First-principles data

According to SevenNet-0 (machine-learned potential), IrCrHf2 (space group P4/mmm, no. 123) has a formation energy of -0.62 eV per atom.
At the DFT-LDA level, TaBa2O4 (space group I4/mmm, no. 139) (remark: doubtful: it includes the strain energy of another functional's geometry) shows a formation energy of -3.22 eV per atom.
According to TM, RuRbS2 (space group C2/c, no. 15) (remark: doubtful: it includes the strain energy of another functional's geometry) has a formation energy of -0.68 eV per atom.
According to PET-MAD-S 1.6 (machine-learned potential), Ga2Hf5N3 (space group R-3m, no. 166) has a formation energy of -1.35 eV per atom.
According to MACE-MPA-0 (machine-learned potential), Ag3Ni5 (space group Pmm2, no. 25) has a formation energy of 0.26 eV per atom.
According to r2SCAN meta-GGA, GaAgTe2 (space group I4/mcm, no. 140) has a formation energy of -0.12 eV per atom. Experimentally, GaAgTe2 (I-42d) has a formation enthalpy of -140.2 kJ/mol.
At the r2SCAN meta-GGA level, InSbTe2 (space group Imma) shows a formation energy of -0.19 eV per atom.
At the rMS-RPBEl level, Na2MgHgF6 (space group R3) (R3 order with 50% unlike pairs) (remark: doubtful: it includes the strain energy of another functional's geometry) shows a formation energy of -2.40 eV per atom.